Calculated properties

Task: estimate the DFT-r2SCAN result for a near-interface Ga dangling bond (3 × N back bonds) with SH added, Si3N4 on polar GaN faces (0.6 Å deep in GaN, interface 1, Ga-face (0001) GaN/Si3N4) (remark: one site in one model; the defect moves or rebonds away from this site; the site was built around H, so may be tight; a lower structure may be missing; the passivant also bonds to other atoms; a nearby site is lower; a lower state of another sort isn't counted; its depth differs with its charge; not checked against measurements).
Answer: binding energy relative to the gas-phase SH radical (positive when bound), Fermi energy at the CBM of GaN 1.80 eV